Relaxed structures from a DFT study of an ordered monolayer of the phosphonic acid C18H39O3P (R-PO(OH)2 → RPO3* + H2, R = octadecyl) on bare Ru(0001)

They can include metastable forms, forms that only their symmetry keeps from distorting, and reference structures, such as a clean host or a free molecule. Many lattices were held, and may come from another functional. Learned potentials proposed many of the starting structures, and made any amorphous part.

A slab (36 C, 74 H, 6 O, 2 P and 28 Ru atoms), relaxed in rev-vdW-DF2 with the first 14 atoms held:
146
Lattice="-9.4395 2.3357 0 0 -4.6713 0 0 0 54" pbc="T T F"
Ru -5.394 -3.114 1
Ru -2.697 -3.114 1
Ru 0 -3.114 1
Ru -6.742 -0.779 1
Ru -4.045 -0.779 1
Ru -1.349 -0.779 1
Ru -8.091 1.557 1
Ru -1.349 -3.893 3.126
Ru -8.091 -1.557 3.126
Ru -5.394 -1.557 3.126
Ru -2.697 -1.557 3.126
Ru 0 -1.557 3.126
Ru -6.742 0.779 3.126
Ru -4.045 0.779 3.126
Ru -5.392 -3.114 5.282
Ru -2.699 -3.117 5.277
Ru -0.002 -3.123 5.259
Ru -6.736 -0.776 5.26
Ru -4.04 -0.785 5.275
Ru -1.351 -0.783 5.27
Ru -8.085 1.555 5.269
Ru -1.341 -3.901 7.334
Ru -8.072 -1.557 7.308
Ru -5.404 -1.556 7.335
Ru -9.432 0.765 7.299
Ru -6.742 0.773 7.309
Ru -4.051 0.768 7.333
Ru -2.698 -1.568 7.352
O -8.089 -1.626 9.344
O -9.339 0.84 9.305
O -1.223 -3.967 9.369
O -5.382 -1.631 9.383
O -2.809 -1.641 9.396
O -4.137 0.841 9.364
P -9.375 2.311 9.821
P -4.096 -2.36 9.878
H -8.039 0.429 11.366
C -9.327 2.16 11.6
C -4.127 -2.431 11.689
H -2.862 0.491 11.785
H -5.086 -2.92 11.938
H -7.201 -2.78 11.886
H -0.834 -0.667 11.882
C -8.128 1.308 12.03
H -2.013 -2.676 12.117
H -9.318 -1.512 12.063
H -4.182 -1.396 12.071
C -2.958 -3.214 12.313
H -7.089 -0.954 13.224
C -8.257 0.848 13.475
H -9.228 0.328 13.603
C -3.134 -3.458 13.821
H -6.161 0.435 13.79
H -1.937 -0.586 13.869
C -7.133 -0.082 13.906
H -4.102 0.704 13.992
H -8.301 1.721 14.152
H -1.044 -3.799 14.302
H -3.206 -2.489 14.354
C -2.017 0.361 14.438
H -6.149 -2.382 15.14
C -7.29 -0.554 15.344
H -8.271 -1.057 15.46
H -5.202 -0.993 15.672
H -1.031 -1.799 15.847
C -6.182 -1.493 15.799
C -2.202 0.021 15.923
H -7.328 0.323 16.018
H -3.178 -0.483 16.064
H -0.112 -0.378 16.339
H -2.255 -3.719 16.519
C -1.089 -0.883 16.469
H -5.201 0.91 17.078
C -6.343 -1.932 17.249
H -7.325 -2.43 17.374
H -4.256 -2.363 17.587
C -5.235 -2.862 17.723
H -0.096 -3.115 17.799
C -1.251 -1.286 17.939
H -6.38 -1.039 17.902
H -2.228 -1.791 18.076
H -8.596 0.626 18.301
C -0.135 -2.211 18.439
H -1.292 -0.379 18.572
H -4.247 -0.437 19.021
C -5.393 -3.281 19.18
H -6.373 0.891 19.314
H -3.304 -3.703 19.519
H -8.568 -2.128 19.748
C -4.281 0.466 19.661
H -5.43 -2.38 19.822
C -0.28 -2.634 19.904
H -1.256 -3.138 20.047
H -7.622 -0.725 20.243
C -8.6 -1.225 20.388
H -0.315 -1.733 20.547
H -3.283 -1.773 20.966
C -4.432 0.053 21.121
H -5.411 -0.446 21.261
H -2.341 -0.365 21.458
C -3.317 -0.868 21.603
H -7.584 1.198 21.697
H -4.467 0.957 21.76
C -8.738 -1.645 21.854
H -0.274 -4.484 22.001
H -6.641 -2.068 22.192
C -7.618 -2.57 22.336
H -8.771 -0.742 22.494
H -2.307 -3.099 22.918
C -3.466 -1.277 23.066
H -4.443 -1.78 23.207
H -1.373 -1.687 23.414
C -2.348 -2.194 23.554
H -3.506 -0.371 23.701
H -6.598 -0.141 23.657
C -7.758 1.684 23.802
H -8.732 1.177 23.947
H -5.661 1.269 24.149
C -6.637 0.765 24.291
H -7.797 -2.083 24.44
H -1.328 0.255 24.879
C -2.503 -2.603 25.017
H -3.477 -3.113 25.151
H -0.41 -2.998 25.381
C -1.382 -3.512 25.515
H -5.598 -1.452 25.641
H -2.553 -1.697 25.65
C -6.786 0.358 25.758
H -7.755 -0.161 25.896
H -4.69 -0.025 26.139
C -5.66 -0.542 26.269
H -6.843 1.266 26.387
H -0.31 -1.056 26.844
C -1.539 -3.929 26.978
H -2.503 0.217 27.1
H -8.874 -1.953 27.405
C -0.398 -0.149 27.465
H -1.606 -3.026 27.612
H -4.563 -2.723 27.638
C -5.826 -0.945 27.736
H -6.784 -1.484 27.856
H -3.723 -1.273 28.225
C -4.682 -1.816 28.254
H -5.913 -0.035 28.357
H -0.541 -0.467 28.51
H -4.853 -2.136 29.294

A slab (36 C, 74 H, 6 O, 2 P and 28 Ru atoms), relaxed in rev-vdW-DF2 with the first 14 atoms held:
146
Lattice="-9.4395 2.3357 0 0 -4.6713 0 0 0 54" pbc="T T F"
Ru -5.394 -3.114 1
Ru -2.697 -3.114 1
Ru 0 -3.114 1
Ru -6.742 -0.779 1
Ru -4.045 -0.779 1
Ru -1.349 -0.779 1
Ru -8.091 1.557 1
Ru -1.349 -3.893 3.126
Ru -8.091 -1.557 3.126
Ru -5.394 -1.557 3.126
Ru -2.697 -1.557 3.126
Ru 0 -1.557 3.126
Ru -6.742 0.779 3.126
Ru -4.045 0.779 3.126
Ru -5.401 -3.119 5.274
Ru -2.698 -3.114 5.25
Ru -9.431 -0.778 5.269
Ru -6.74 -0.779 5.274
Ru -4.048 -0.783 5.264
Ru -1.342 -0.783 5.274
Ru -8.089 1.551 5.288
Ru -1.363 -3.888 7.292
Ru -5.385 -1.561 7.33
Ru -2.695 -1.563 7.299
Ru -0.005 -1.557 7.348
Ru -8.095 -1.55 7.349
Ru -4.024 0.763 7.303
Ru -6.731 0.767 7.358
O -1.377 -3.915 9.294
O -4.009 0.793 9.329
O -5.26 -1.676 9.365
O -8.239 -1.573 9.383
O -0.121 -1.431 9.41
O -6.586 0.799 9.398
P -0.098 -4.612 9.859
P -5.286 -3.157 9.85
C -0.282 -4.414 11.649
C -5.19 -3.146 11.643
H -3.853 -1.434 11.638
H -1.026 -3.601 11.718
H -7.793 -1.101 11.803
H -3.052 -2.972 11.973
H -6.116 -2.667 11.996
H -0.769 -0.649 12.047
H -5.209 0.476 11.986
C -3.967 -2.39 12.183
C -8.472 -1.688 12.448
H -7.93 -2.6 12.755
H -9.367 0.049 13.349
C -4.114 -2.118 13.681
C -8.837 -0.864 13.684
H -2.857 -0.357 13.69
H -5.074 -1.592 13.848
H -6.899 0.074 13.911
H -4.199 -3.078 14.229
H -2.032 -1.827 14.231
H -0.123 -3.758 14.308
C -2.992 -1.279 14.291
C -7.642 -0.453 14.542
H -7.131 -1.356 14.928
H -8.555 1.344 15.313
C -3.282 -0.896 15.743
C -8.044 0.446 15.71
H -2.068 -3.778 15.764
H -4.256 -0.37 15.785
H -6.122 1.408 15.979
H -3.41 -1.816 16.347
H -8.797 -0.079 16.331
H -1.241 -0.542 16.385
C -2.214 -0.012 16.385
C -6.878 0.882 16.596
H -6.369 -0.012 17.004
H -7.834 -1.995 17.329
C -7.319 1.789 17.744
H -3.544 -3.738 17.803
H -1.357 -2.47 17.835
C -2.568 0.408 17.811
H -5.415 -1.892 18.041
H -2.719 -0.496 18.434
H -8.077 1.26 18.355
H -0.547 -3.895 18.497
C -1.52 -3.366 18.467
C -6.175 -2.424 18.647
H -5.66 1.362 19.07
H -7.158 -0.634 19.359
H -2.877 -2.394 19.842
C -6.644 -1.518 19.785
C -1.905 -2.924 19.878
H -0.689 -1.134 19.907
H -4.751 -0.516 20.109
H -7.409 -2.051 20.384
H -2.073 -3.819 20.509
C -0.864 -2.024 20.543
H -9.333 -0.221 20.591
C -5.517 -1.053 20.705
H -5.003 -1.935 21.134
H -6.517 0.732 21.407
C -6.004 -0.149 21.838
C -1.268 -1.573 21.946
H -2.237 -1.04 21.893
H -0.045 -4.459 21.99
H -4.12 0.862 22.184
H -6.773 -0.687 22.429
H -1.449 -2.464 22.578
C -0.232 -0.676 22.624
H -8.704 1.124 22.685
C -4.888 0.319 22.771
H -4.373 -0.563 23.199
H -5.899 -2.575 23.477
C -5.387 1.213 23.904
C -0.653 -0.223 24.021
H -1.618 0.317 23.956
H -8.858 -0.781 24.085
H -3.509 -2.444 24.273
H -6.159 0.669 24.486
C -9.06 -1.67 24.714
H -0.849 -1.113 24.651
C -4.278 -2.996 24.849
H -8.097 -2.213 24.787
H -3.763 0.791 25.271
H -5.3 -1.229 25.569
H -1.011 -2.999 26.032
C -4.789 -2.116 25.99
C -0.055 -3.554 26.108
H -8.234 0.54 26.2
H -2.926 -1.088 26.394
H -5.564 -2.671 26.555
H -0.273 -4.445 26.728
C -8.46 -0.349 26.822
H -7.507 -0.907 26.905
C -3.692 -1.663 26.953
H -3.169 -2.55 27.357
H -4.74 0.071 27.704
H -0.408 -1.656 28.119
C -4.217 -0.815 28.111
C -8.906 0.106 28.211
H -7.588 1.84 28.333
H -2.345 0.218 28.553
H -4.983 -1.394 28.662
H -9.152 -0.782 28.824
C -7.854 0.951 28.929
C -3.118 -0.37 29.076
H -6.929 0.374 29.093
H -2.618 -1.24 29.534
H -3.52 0.254 29.89
H -8.211 1.3 29.911

A slab (36 C, 74 H, 6 O, 2 P and 28 Ru atoms), relaxed in rev-vdW-DF2 with the first 14 atoms held:
146
Lattice="-9.4395 2.3357 0 0 -4.6713 0 0 0 54" pbc="T T F"
Ru -5.394 -3.114 1
Ru -2.697 -3.114 1
Ru 0 -3.114 1
Ru -6.742 -0.779 1
Ru -4.045 -0.779 1
Ru -1.349 -0.779 1
Ru -8.091 1.557 1
Ru -1.349 -3.893 3.126
Ru -8.091 -1.557 3.126
Ru -5.394 -1.557 3.126
Ru -2.697 -1.557 3.126
Ru 0 -1.557 3.126
Ru -6.742 0.779 3.126
Ru -4.045 0.779 3.126
Ru -9.433 -0.777 5.248
Ru -5.393 -3.114 5.28
Ru -2.705 -3.113 5.269
Ru -6.73 -0.78 5.276
Ru -4.044 -0.781 5.289
Ru -1.35 -0.783 5.272
Ru -8.083 1.553 5.267
Ru -1.328 -3.883 7.285
Ru -8.107 -1.571 7.298
Ru -2.684 -1.555 7.346
Ru -9.435 0.773 7.298
Ru -6.748 0.774 7.347
Ru -5.399 -1.567 7.358
Ru -4.036 0.787 7.356
O -1.307 -3.891 9.282
O -8.136 -1.552 9.315
O -5.556 -1.549 9.388
O -2.548 -1.423 9.404
O -6.882 0.643 9.41
O -3.883 0.759 9.398
P -6.858 -0.847 9.859
P -2.571 0.068 9.853
H -0.255 -0.291 11.485
C -2.363 0.237 11.63
C -6.972 -1.021 11.651
H -2.308 -3.34 11.779
H -7.356 -2.048 11.795
H -4.877 -1.429 11.823
H -7.749 -0.326 12.018
H -1.271 -1.542 12.216
C -1.102 -0.45 12.177
H -3.259 -0.117 12.152
H -5.332 0.212 12.327
C -5.639 -0.85 12.376
H -0.369 -3.559 13.467
C -0.753 0.08 13.571
H -8.273 1.414 13.718
C -5.67 -1.325 13.829
H -6.01 -2.38 13.855
H -3.555 -1.773 13.899
H -1.676 0.159 14.179
C -9.179 1.57 14.338
H -6.417 -0.746 14.405
H -0.166 -1.77 14.518
C -4.303 -1.222 14.506
H -3.976 -0.162 14.506
H -8.281 -1.51 15.492
C -8.775 -2.482 15.676
H -4.605 -2.809 15.947
C -4.269 -1.753 15.937
H -6.952 1.048 15.914
H -2.154 -2.219 15.963
H -0.248 -4.59 16.263
C -7.853 1.302 16.509
C -2.885 -1.655 16.578
H -4.999 -1.194 16.555
H -2.55 -0.598 16.557
H -8.361 0.342 16.719
H -6.905 -1.775 17.617
C -7.417 -2.733 17.827
H -3.169 -3.223 18.046
C -2.84 -2.164 18.018
H -0.723 -2.619 18.072
H -5.612 0.768 18.055
H -8.315 -2.474 18.424
H -3.577 -1.601 18.625
H -1.131 -0.985 18.618
C -1.461 -2.043 18.665
C -6.499 1.045 18.66
H -7.021 0.097 18.888
H -5.515 -2.031 19.734
C -6.037 -2.979 19.963
C -1.427 -2.514 20.118
H -1.74 -3.577 20.168
H -8.745 -0.599 20.208
H -4.238 0.51 20.193
H -6.923 -2.7 20.568
H -2.18 -1.948 20.702
H -9.183 1.04 20.712
C -0.059 -2.357 20.779
C -5.121 0.798 20.799
H -5.648 -0.144 21.037
H -4.124 -2.273 21.853
C -4.652 -3.215 22.094
C -0.035 -2.796 22.242
H -0.334 -3.862 22.31
H -2.859 0.267 22.343
H -7.347 -0.848 22.36
H -5.536 -2.922 22.696
H -0.801 -2.228 22.806
H -7.814 0.792 22.835
C -8.115 -0.272 22.914
C -3.743 0.568 22.942
H -4.275 -0.368 23.193
H -2.743 -2.491 23.977
C -3.275 -3.427 24.23
C -8.1 -0.692 24.383
H -8.386 -1.76 24.463
H -5.971 -1.053 24.534
H -1.487 0.055 24.508
H -4.161 -3.121 24.822
H -8.881 -0.127 24.931
H -6.462 0.59 24.976
C -6.752 -0.477 25.069
C -2.374 0.366 25.096
H -2.91 -0.565 25.357
H -1.372 -2.683 26.114
C -1.914 -3.611 26.377
C -6.755 -0.872 26.545
H -7.04 -1.94 26.637
H -4.627 -1.225 26.733
H -0.137 -0.137 26.69
H -2.803 -3.288 26.956
H -7.544 -0.301 27.071
H -5.128 0.422 27.141
C -5.418 -0.643 27.246
C -1.026 0.19 27.266
H -1.57 -0.734 27.535
H -0.01 -2.859 28.262
C -0.567 -3.772 28.54
C -5.436 -1.016 28.73
H -5.71 -2.083 28.833
H -8.258 1.982 28.9
H -3.293 -1.35 28.963
H -1.455 -3.425 29.101
H -6.238 -0.447 29.237
H -3.815 0.306 29.35
C -9.143 -2.315 29.443
C -4.1 -0.758 29.425
H -0.269 -0.855 29.801
H -8.783 -1.762 30.324
H -4.139 -1.019 30.494

A slab (18 C, 37 H, 3 O, 1 P and 16 Ru atoms), relaxed in rev-vdW-DF2 with the first 8 atoms held:
75
Lattice="-5.394 0 0 0 -4.6713 0 0 0 54" pbc="T T F"
Ru -2.697 -3.114 1
Ru 0 -3.114 1
Ru -4.045 -0.779 1
Ru -1.349 -0.779 1
Ru -4.045 -3.893 3.126
Ru -1.349 -3.893 3.126
Ru -2.697 -1.557 3.126
Ru 0 -1.557 3.126
Ru -5.393 -3.113 5.269
Ru -2.7 -3.114 5.267
Ru -4.046 -0.787 5.269
Ru -1.349 -0.784 5.268
Ru -4.045 -3.888 7.318
Ru -1.349 -3.892 7.307
Ru -2.687 -1.564 7.329
Ru -0.012 -1.563 7.339
O -4.041 -3.964 9.351
O -5.345 -1.477 9.4
O -2.748 -1.487 9.372
P -4.04 -0.769 9.859
H -2.331 -3.909 11.386
C -3.964 -0.651 11.651
H -4.813 -0.009 11.947
H -1.837 -0.807 12.031
H -4.129 -1.649 12.091
C -2.624 -0.035 12.096
H -0.913 -2.91 13.167
C -2.679 -4.108 13.502
H -3.426 -3.291 13.519
C -1.325 -3.566 13.961
H -0.611 -4.407 14.063
H -3.044 -0.191 14.227
H -4.929 -1.711 14.932
H -2.058 -1.917 15.152
C -1.382 -2.784 15.273
C -0.011 -2.298 15.743
H -4.743 -3.17 15.911
H -1.839 -3.414 16.061
H -3.577 -0.432 16.686
H -0.706 -0.561 16.831
C -0.066 -1.447 17.011
C -4.085 -0.991 17.498
H -3.451 -1.878 17.693
H -0.569 -2.019 17.816
H -2.242 -3.8 18.438
H -4.765 -3.897 18.549
C -4.141 -0.119 18.751
C -2.765 -4.349 19.247
H -2.143 -0.571 19.452
H -4.663 -0.67 19.558
H -0.921 -2.482 20.187
H -3.443 -2.576 20.29
C -2.822 -3.47 20.496
C -1.446 -3.03 20.995
H -0.825 -3.923 21.202
H -3.347 -4.017 21.305
H -5.001 -1.156 21.949
H -2.126 -1.258 22.038
C -1.506 -2.152 22.245
C -0.132 -1.713 22.75
H -4.904 -2.607 22.949
H -2.034 -2.701 23.05
H -3.699 -4.505 23.736
H -0.821 -4.627 23.811
C -0.198 -0.849 24.009
C -4.221 -0.412 24.525
H -3.593 -1.305 24.705
H -0.725 -1.408 24.808
H -4.915 -3.353 25.621
H -2.374 -3.229 25.552
C -4.289 -4.247 25.803
C -2.913 -3.819 26.313
H -2.288 -0.025 26.549
H -4.812 -0.155 26.587
H -2.988 -3.203 27.222

A slab (18 C, 37 H, 3 O, 1 P and 16 Ru atoms), relaxed in rev-vdW-DF2 with the first 8 atoms held:
75
Lattice="2.697 4.6713 0 -2.697 4.6713 0 0 0 54" pbc="T T F"
Ru 0 1.557 1
Ru -1.348 3.893 1
Ru 1.348 3.893 1
Ru 0 6.228 1
Ru 0 3.114 3.126
Ru -1.349 5.45 3.126
Ru 1.348 5.45 3.126
Ru 0 7.786 3.126
Ru -0.002 1.553 5.28
Ru -1.347 3.896 5.276
Ru 1.353 3.892 5.278
Ru 0.002 6.226 5.258
Ru 0.002 3.114 7.304
Ru 1.339 5.441 7.332
Ru -1.343 5.467 7.323
Ru 0.018 7.776 7.314
O 0.121 7.86 9.343
O 1.385 5.311 9.395
O -1.458 5.496 9.368
P -2.676 4.658 9.855
H -0.759 3.409 11.376
C -2.603 4.534 11.648
H 2.029 3.783 11.919
H -0.215 0.822 12.097
C -1.206 4.091 12.124
H -0.539 4.972 12.164
H 0.71 2.494 13.224
H 0.839 7.124 13.362
C -1.253 3.375 13.475
C 0.129 3.007 14.017
H -1.789 3.995 14.219
H 0.694 3.931 14.251
H -0.469 1.175 14.993
H -0.629 5.966 15.001
C 0.076 2.106 15.25
C -1.242 6.417 15.805
H -0.525 2.594 16.042
H -0.711 7.343 16.103
H -1.825 4.53 16.687
H 0.702 4.67 16.761
C -1.302 5.459 16.995
C 0.071 5.1 17.563
H -1.927 5.901 17.794
H 0.588 6.026 17.886
H -0.509 3.195 18.411
H -0.683 8.019 18.521
C 0.003 4.123 18.737
C 1.371 3.768 19.319
H -0.636 4.55 19.535
H 1.878 4.695 19.654
H 0.793 1.856 20.15
H 0.616 6.689 20.289
C 1.296 2.785 20.486
C -0.037 7.105 21.081
H 0.647 3.204 21.279
H 0.462 8.033 21.424
H -0.619 5.188 21.9
H 1.895 5.345 22.063
C -0.121 6.117 22.244
C 1.238 5.767 22.849
H -0.778 6.533 23.033
H -0.959 2.024 23.189
H 0.646 3.857 23.676
H -2.235 4.003 23.847
C 1.147 4.786 24.017
C 2.503 4.434 24.628
H 0.49 5.209 24.801
H 0.309 0.692 24.963
H -0.785 7.205 25.47
H -0.949 2.69 25.657
C -0.288 8.135 25.806
C -1.622 3.129 26.412
H 1.75 3.896 26.582
H -1.131 4.036 26.802
H 0.988 7.082 27.242

A slab (18 C, 37 H, 3 O, 1 P and 16 Ru atoms), relaxed in rev-vdW-DF2 with the first 8 atoms held:
75
Lattice="-5.394 0 0 0 -4.6713 0 0 0 54" pbc="T T F"
Ru -2.697 -3.114 1
Ru 0 -3.114 1
Ru -4.045 -0.779 1
Ru -1.349 -0.779 1
Ru -4.045 -3.893 3.126
Ru -1.349 -3.893 3.126
Ru -2.697 -1.557 3.126
Ru 0 -1.557 3.126
Ru -2.695 -3.116 5.273
Ru 0 -3.117 5.272
Ru -4.044 -0.789 5.264
Ru -1.348 -0.777 5.262
Ru -4.042 -3.903 7.318
Ru -1.346 -3.898 7.311
Ru -2.684 -1.558 7.33
Ru -0.005 -1.558 7.323
O -4.032 -3.809 9.351
O -5.334 -1.623 9.364
O -2.737 -1.623 9.388
P -4.038 -2.331 9.853
H -0.11 -4.071 11.45
C -4.111 -2.423 11.647
H -0.866 -2.536 11.878
H -3.203 -2.962 11.969
C -5.38 -3.172 12.083
H -4.062 -1.402 12.065
H -1.26 -0.622 13.24
C -5.356 -3.597 13.55
H -4.444 -4.194 13.741
H -2.103 -3.828 13.751
C -1.188 -4.426 13.926
H -5.282 -2.709 14.209
H -2.432 -1.979 15.013
C -1.183 -0.251 15.37
H -3.322 -0.535 15.505
H -0.261 -0.836 15.553
C -2.399 -1.114 15.704
H -1.137 -4.06 16.063
H -3.649 -3.356 16.78
C -2.418 -1.614 17.147
H -1.491 -2.185 17.348
H -4.555 -1.92 17.263
C -3.628 -2.489 17.468
H -2.394 -0.749 17.838
H -4.882 -0.056 18.56
C -3.647 -2.982 18.914
H -2.718 -3.549 19.118
H -0.39 -3.291 19.052
C -4.853 -3.859 19.247
H -3.624 -2.113 19.599
H -0.717 -1.414 20.359
C -4.855 -4.352 20.693
H -1.596 -4.643 20.875
H -3.926 -0.252 20.884
C -0.667 -0.549 21.048
H -4.816 -3.481 21.377
H -1.947 -2.749 22.189
C -0.643 -1.045 22.493
H -5.117 -1.639 22.659
H -2.778 -1.285 22.726
C -1.86 -1.885 22.877
H -0.567 -0.177 23.177
H -3.183 -4.042 24.051
C -1.814 -2.384 24.321
H -0.911 -3.008 24.463
H -3.951 -2.55 24.606
C -3.051 -3.181 24.736
H -1.693 -1.518 25.002
H -4.457 -0.614 25.907
C -2.995 -3.687 26.179
H -2.11 -4.339 26.3
C -4.256 -4.444 26.593
H -5.137 -3.782 26.572
H -2.836 -2.829 26.858
H -4.171 -0.183 27.612

A slab (18 C, 37 H, 3 O, 1 P and 20 Ru atoms), relaxed in rev-vdW-DF2 with the first 10 atoms held:
79
Lattice="-6.7425 -2.3357 0 0 -4.6713 0 0 0 54" pbc="T T F"
Ru -4.045 -5.45 1
Ru -5.394 -3.114 1
Ru -2.697 -3.114 1
Ru 0 -3.114 1
Ru -1.349 -0.779 1
Ru -5.394 -6.228 3.126
Ru -4.045 -3.893 3.126
Ru -1.349 -3.893 3.126
Ru -2.697 -1.557 3.126
Ru 0 -1.557 3.126
Ru -6.74 -5.453 5.277
Ru -4.042 -5.454 5.274
Ru -5.394 -3.116 5.275
Ru -2.694 -3.124 5.28
Ru -1.348 -0.781 5.276
Ru -5.412 -6.227 7.316
Ru -6.721 -3.891 7.317
Ru -4.072 -3.907 7.35
Ru -2.696 -1.557 7.335
Ru -1.318 -3.905 7.358
O -4.007 -3.824 9.404
O -1.396 -3.814 9.425
O -2.706 -1.635 9.37
P -2.708 -3.108 9.884
H -1.498 -1.257 11.641
C -2.777 -3.017 11.675
H -6.642 -5.538 11.767
H -3.79 -2.625 11.879
H -2.743 -4.042 12.082
C -1.706 -2.114 12.308
H -5.899 -3.373 12.74
C -0.395 -2.81 12.675
H -4.35 -5.285 13.248
H -2.133 -1.69 13.234
H -0.618 -3.683 13.319
C -6.209 -4.187 13.423
C -4.975 -4.835 14.046
H -3.857 -2.988 14.219
H -0.044 -1.36 14.233
H -5.288 -5.673 14.698
H -2.273 -4.916 14.698
C -4.142 -3.842 14.86
C -2.887 -4.442 15.488
H -1.722 -2.618 15.526
H -4.778 -3.414 15.66
H -0.183 -4.54 16.084
H -3.172 -5.257 16.18
C -2.025 -3.42 16.228
H -6.332 -4.561 16.87
C -0.78 -4.031 16.866
H -2.631 -2.923 17.011
H -4.806 -1.807 17.461
C -6.643 -5.346 17.585
H -1.083 -4.824 17.578
C -5.406 -5.961 18.236
H -4.201 -4.162 18.249
H -0.5 -2.492 18.36
H -5.721 -2.077 18.948
H -2.696 -1.416 18.853
C -4.526 -4.944 18.961
C -3.302 -5.572 19.625
H -5.13 -4.421 19.728
H -2.064 -3.794 19.67
H -3.632 -1.693 20.324
H -0.626 -1.108 20.266
C -2.414 -4.575 20.372
C -1.211 -0.57 21.038
H -6.682 -5.824 21.085
H -3.014 -4.047 21.139
H -5.261 -3.159 21.597
H -1.57 -1.348 21.739
C -0.287 -4.277 21.781
C -5.819 -2.641 22.399
H -4.5 -5.574 22.48
H -0.858 -3.754 22.573
H -6.169 -3.435 23.083
C -4.875 -1.699 23.144
H -4.003 -2.237 23.548
H -5.386 -5.881 23.99

A slab (18 C, 37 H, 3 O, 1 P and 20 Ru atoms), relaxed in rev-vdW-DF2 with the first 10 atoms held:
79
Lattice="-6.7425 -2.3357 0 0 -4.6713 0 0 0 54" pbc="T T F"
Ru -4.045 -5.45 1
Ru -5.394 -3.114 1
Ru -2.697 -3.114 1
Ru 0 -3.114 1
Ru -1.349 -0.779 1
Ru -5.394 -6.228 3.126
Ru -4.045 -3.893 3.126
Ru -1.349 -3.893 3.126
Ru -2.697 -1.557 3.126
Ru 0 -1.557 3.126
Ru -4.046 -5.456 5.279
Ru -6.738 -5.449 5.268
Ru -5.398 -3.114 5.27
Ru -2.698 -3.124 5.276
Ru -1.35 -0.785 5.277
Ru -5.412 -6.234 7.314
Ru -6.725 -3.898 7.312
Ru -1.323 -3.899 7.34
Ru -2.695 -1.572 7.334
Ru -4.067 -3.9 7.351
O -3.974 -3.977 9.413
O -1.364 -3.969 9.402
O -2.66 -1.484 9.37
P -2.665 -4.682 9.883
H -0.919 -1.401 11.544
C -2.671 -4.768 11.677
H -3.573 -5.358 11.916
H -0.061 -3.731 11.984
H -2.84 -3.751 12.071
C -1.403 -0.738 12.285
H -5.307 -3.195 12.735
C -0.398 -4.383 12.812
H -1.705 -1.39 13.122
H -0.915 -3.725 13.538
C -5.935 -2.693 13.498
H -4.769 -5.541 13.642
H -6.285 -3.494 14.179
H -3.246 -2.833 14.186
C -5.088 -6.372 14.297
H -2.673 -5.189 15.027
C -3.86 -2.329 14.959
H -5.721 -5.906 15.078
H -1.164 -2.48 15.58
H -4.184 -3.131 15.65
C -2.988 -1.326 15.716
H -0.523 -4.846 16.349
C -1.753 -1.955 16.359
H -3.595 -5.501 16.499
H -5.78 -4.451 16.969
H -2.068 -2.738 17.074
C -0.853 -0.945 17.072
C -6.373 -3.913 17.735
H -5.139 -2.133 17.73
H -1.444 -5.077 17.838
H -3.661 -4.08 18.361
H -6.704 -4.686 18.456
C -5.475 -2.904 18.45
C -4.258 -3.539 19.122
H -3.008 -1.77 19.126
H -6.07 -2.362 19.212
H -4.597 -4.311 19.84
H -1.563 -3.734 19.78
C -3.36 -2.534 19.845
C -2.159 -3.181 20.533
H -0.892 -1.423 20.544
H -3.96 -1.985 20.597
H -6.207 -5.74 21.181
H -2.516 -3.943 21.252
C -1.251 -2.187 21.26
H -5.514 -3.445 21.949
C -0.053 -2.851 21.939
H -1.842 -1.638 22.019
H -4.069 -5.425 22.6
C -5.877 -4.204 22.667
H -0.414 -3.614 22.655
C -4.684 -4.885 23.339
H -6.463 -3.65 23.423
H -4.032 -4.156 23.847
H -5.017 -5.621 24.09

A slab (18 C, 37 H, 3 O, 1 P and 20 Ru atoms), relaxed in rev-vdW-DF2 with the first 10 atoms held:
79
Lattice="-6.7425 -2.3357 0 0 -4.6713 0 0 0 54" pbc="T T F"
Ru -4.045 -5.45 1
Ru -5.394 -3.114 1
Ru -2.697 -3.114 1
Ru 0 -3.114 1
Ru -1.349 -0.779 1
Ru -5.394 -6.228 3.126
Ru -4.045 -3.893 3.126
Ru -1.349 -3.893 3.126
Ru -2.697 -1.557 3.126
Ru 0 -1.557 3.126
Ru -6.74 -5.457 5.282
Ru -4.046 -5.457 5.28
Ru -5.393 -3.122 5.279
Ru -2.69 -3.113 5.269
Ru -1.351 -0.778 5.271
Ru -5.392 -6.243 7.349
Ru -4.022 -3.899 7.338
Ru -1.365 -3.898 7.317
Ru -2.678 -1.563 7.315
Ru -0.021 -1.565 7.348
O -5.378 -6.147 9.408
O -6.692 -3.971 9.402
O -4.081 -3.962 9.38
P -5.382 -4.665 9.889
C -5.314 -4.592 11.693
H -6.529 -2.788 11.688
H -1.43 -2.353 11.775
H -4.285 -4.259 11.913
H -5.409 -5.618 12.083
C -6.345 -3.656 12.344
C -0.933 -1.986 12.694
H -2.152 -4.87 12.77
H -5.903 -3.265 13.279
H -0.737 -2.873 13.327
H -3.716 -2.108 13.253
C -1.852 -1.022 13.447
C -3.095 -1.666 14.058
H -4.196 -4.482 14.238
H -1.272 -0.545 14.263
H -5.805 -6.396 14.672
H -2.79 -2.509 14.707
C -3.928 -5.346 14.873
C -5.196 -5.943 15.477
H -6.346 -4.11 15.536
H -3.298 -4.932 15.685
H -1.163 -3.693 16.049
C -6.056 -4.926 16.226
H -4.927 -2.101 16.158
C -0.57 -3.2 16.844
H -1.742 -1.382 16.859
H -5.453 -4.447 17.023
H -3.294 -3.291 17.41
H -0.281 -4.003 17.548
C -1.447 -2.18 17.567
H -3.882 -5.649 18.223
C -2.696 -2.791 18.197
H -0.85 -1.679 18.354
H -5.412 -2.898 18.789
H -2.397 -3.59 18.902
C -3.572 -1.774 18.927
H -6.029 -5.278 19.626
C -4.809 -2.397 19.572
H -2.969 -1.269 19.707
H -0.751 -4.918 20.188
C -5.693 -6.071 20.321
H -4.493 -3.199 20.265
C -0.165 -4.395 20.971
H -1.423 -2.632 21.027
H -5.095 -5.556 21.099
H -2.861 -4.633 21.518
C -1.085 -3.429 21.718
H -6.563 -2.85 21.666
C -2.304 -4.124 22.326
H -3.615 -2.381 22.41
H -0.513 -2.917 22.516
H -1.962 -4.925 23.007
C -3.245 -3.18 23.073
H -4.12 -3.717 23.473
H -2.733 -2.695 23.921
